First-principles data

β-Ga2O3, Ca–Cl defect pair (Ca_Ga–Cl_O), minimum-energy configuration at every charge state / hybrid DFT (HSE06) (remark: its two charges lie on unlike sites or axes; not checked against measurements) / (2+/+) double donor level above the valence band: 0.32 eV / pressure coefficient of the (+2/+1) charge transition level with respect to the valence band edge: 20 meV/GPa / pressure coefficient of the energy separation from the (+2/+1) level up to the CBM: 26 meV/GPa
4H-SiC, Mg–Ti defect pair (Mg_Si–Ti_Si), Si_k–Si_k site pair, M(q = -1) = 1 μ_B, M(q = -2) = 0 μ_B / HISS (remark: this method missed its lab check) / (-/2-) double acceptor level above the valence band: 1.37 eV / (-/2-) double acceptor level below the conduction band: 2.31 eV